| Formula | Symmetry | System | experiment | Functional | Remark | Result |
|---|---|---|---|---|---|---|
| hexagonal CsHgSb | P6_3/mmc | - | - | LDA | - | lowest optical phonon at the zone centre (negative if imaginary) 24.80 cm⁻¹ |
| rhombohedral IrCu5 | R-3m | - | - | MACE-MPA-0 (machine-learned potential) | - | lowest optical phonon at the zone centre (negative if imaginary) -85.97 cm⁻¹ |
| rhombohedral TlBiSe2 | R-3m | +2% (0001) biaxial strain, out-of-plane dimension fixed | - | PBEsol | - | lowest optical phonon at the zone centre (negative if imaginary) 40.79 cm⁻¹ |
| Al4PAs2Sb | Pm | -2.25% biaxial strain in the (010) plane, other dimensions held | - | PET-OMAD-S (machine-learned potential) | - | lowest optical phonon at the zone centre (negative if imaginary) 47.51 cm⁻¹ |
| wurtzite GaAs | - | uniaxial [11-20] strain of +3.6%, laterally clamped | - | GFN1-xTB (tight binding) | - | lowest optical phonon at the zone centre (negative if imaginary) 48.64 cm⁻¹ |
| tetragonal Ba4Zr3SnO12 | P4/mmm | (001) biaxial strain, ε = +2% | - | r²SCAN | - | lowest optical phonon at the zone centre (negative if imaginary) 55.96 cm⁻¹ |
| rhombohedral ordered AlP0.5As0.5 | R3m | shear strain of +1.2% between the [0001] and [1-100] directions | - | PBEsol | - | lowest optical phonon at the zone centre (negative if imaginary) 84.61 cm⁻¹ |
| cubic Li2HgSn | F-43m | - | - | PET-OMAD-S (machine-learned potential) | - | lowest optical phonon at the zone centre (negative if imaginary) 106.4 cm⁻¹ |
| monoclinic PdPt3O3Te | Pm | - | - | PBEsol | - | lowest optical phonon at the zone centre (negative if imaginary) 34.79 cm⁻¹ |
| hcp Cu | - | - | - | EAM (force field) | - | lowest optical phonon at the zone centre (negative if imaginary) 88.66 cm⁻¹ |
| CsCl-type RuSi | Pm-3m | +3% biaxial strain in the (110) plane | - | vdW-DF-C09 | - | lowest optical phonon at the zone centre (negative if imaginary) 121.4 cm⁻¹ |
| rhombohedral Cs4BiNbCl12 | R-3m | - | - | PET-OMat-S (machine-learned potential) | - | lowest optical phonon at the zone centre (negative if imaginary) -32.22 cm⁻¹ |
| orthorhombic YScIn2N4 | Pmmm | ε_[001] = +3%, uniaxial | - | PBE | - | lowest optical phonon at the zone centre (negative if imaginary) 83.56 cm⁻¹ |
| Nb3VC2 | P3m1 | +4.5% shear strain between [1-100] and [11-20] | - | PBE | doubtful: the k-mesh, or the interpolation on it, may be too coarse | lowest optical phonon at the zone centre (negative if imaginary) 67.32 cm⁻¹ |
| rhombohedral BaMgOS | R3m | - | - | MACE-MPA-0 (machine-learned potential) | - | lowest optical phonon at the zone centre (negative if imaginary) 65.28 cm⁻¹ |
| monoclinic AuB3As3 | Pm | - | - | GFN1-xTB (tight binding) | - | lowest optical phonon at the zone centre (negative if imaginary) -153.4 cm⁻¹ |
| BiVO4 | Cmmm | - | - | PET-OMAD-S (machine-learned potential) | - | lowest optical phonon at the zone centre (negative if imaginary) -377.2 cm⁻¹ |
| rhombohedral BaTiO3 | - | (0001) biaxial strain, ε = +1% | unstrained BaTiO3 (P4mm): electronic permittivity = 5.8 (from n squared); unstrained BaTiO3 (cubic): refractive index = 2.42 (at 633 nm, above Curie temperature); unstrained BaTiO3 (tetragonal, P4mm): size of the birefringence = 0.055 (single crystal, at 589 nm, 298 K, optically negative, nc < na) | PBE | - | lowest optical phonon at the zone centre (negative if imaginary) 146.4 cm⁻¹; mean electronic relative permittivity 5.408; long-wavelength refractive index (mean over directions) 2.326; birefringence (extraordinary less ordinary index) -0.166 |
| hexagonal-diamond Ge | - | - | - | SCAN | doubtful: the k-mesh, or the interpolation on it, may be too coarse | lowest optical phonon at the zone centre (negative if imaginary) 56.62 cm⁻¹ |
| AgMnO2 | P63/mmc | - | - | PET-OMat-S (machine-learned potential) | - | lowest optical phonon at the zone centre (negative if imaginary) -312.1 cm⁻¹ |
| TiCuAl2 | Imm2 | - | - | PET-OMat-S (machine-learned potential) | - | lowest optical phonon at the zone centre (negative if imaginary) 144.1 cm⁻¹ |
| cubic LiCrF3 | P2_13 | - | - | MACE-MPA-0 (machine-learned potential) | - | lowest optical phonon at the zone centre (negative if imaginary) -231.1 cm⁻¹ |
| GaBNAs | P-6m2 | on the lattice of AlBNAs | - | PBE+D3(BJ) | doubtful | lowest optical phonon at the zone centre (negative if imaginary) 16.71 cm⁻¹ |
| rhombohedral CuCdSn2O6 | R3 | - | - | MACE-MPA-0 (machine-learned potential) | - | lowest optical phonon at the zone centre (negative if imaginary) 100.8 cm⁻¹ |